With r²SCAN, we obtain for Gd(CO3)F (P-62m) a distance between the nearest carbon and oxygen atoms of 1.28 Å and a distance between the nearest gadolinium and fluorine atoms of 2.26 Å.
Calculations on Ba₃In₂O₄S₂ (I4/mmm) with r²SCAN yield a distance between the nearest indium and oxygen atoms of 2.19 Å, a distance between the nearest indium and sulfur atoms of 2.48 Å and a distance between the nearest barium and oxygen atoms of 2.80 Å.
Calculations on Ba₄PaIr₃O₁₂ (R3̄m) with r²SCAN yield a distance between the nearest iridium and oxygen atoms of 2.01 Å, a distance between the nearest protactinium and oxygen atoms of 2.15 Å and a distance between the nearest barium and oxygen atoms of 2.75 Å.
Calculations on Hf₆ZnAl₂ (P6̄2m) with r²SCAN yield a distance between the nearest hafnium and zinc atoms of 2.70 Å and a distance between the nearest hafnium and aluminum atoms of 2.90 Å.
With r2SCAN+rVV10, we obtain for YSb2 (C2/m) a d_NN(Sb–Sb) of 2.82 Å and a distance between the nearest yttrium and antimony atoms of 3.09 Å.
Calculations on La₄Te₂SeS (P2/m) with r2SCAN+rVV10 yield a distance between the nearest lanthanum and sulfur atoms of 2.93 Å, a distance between the nearest lanthanum and selenium atoms of 3.01 Å and a distance between the nearest lanthanum and tellurium atoms of 3.23 Å.
Calculations on Sr₃Ni₃Ga₄ (R3m) with r²SCAN yield a distance between the nearest nickel and gallium atoms of 2.35 Å and a distance between the nearest strontium and nickel atoms of 3.06 Å.
Calculations on Cs₂Lu₇CCl₁₈ (R3̄) with r2SCAN+rVV10 yield a distance between the nearest lutetium and carbon atoms of 2.47 Å, a distance between the nearest lutetium and chlorine atoms of 2.57 Å and a distance between the nearest cesium and chlorine atoms of 3.62 Å.
With r2SCAN+U, we obtain for Ba₄GdCo₃O₁₂ (Cm) a distance between the nearest cobalt and oxygen atoms of 1.79 Å, a distance between the nearest gadolinium and oxygen atoms of 2.17 Å and a distance between the nearest barium and oxygen atoms of 2.80 Å.
With r²SCAN, we obtain for Y₄SiAsSe₂ (P2/m) a distance between the nearest yttrium and silicon atoms of 2.83 Å, a distance between the nearest yttrium and arsenic atoms of 2.87 Å and a distance between the nearest yttrium and selenium atoms of 2.95 Å.
Calculations on Cs2BO2(OH) (Pnma) with r²SCAN yield a distance between the nearest hydrogen and oxygen atoms of 0.99 Å, a distance between the nearest boron and oxygen atoms of 1.35 Å and a distance between the nearest cesium and oxygen atoms of 2.89 Å.
With r²SCAN, we obtain for PbGe₄Se₅ (C2/m) a distance between the nearest germanium and selenium atoms of 2.68 Å and a distance between the nearest lead and selenium atoms of 3.00 Å.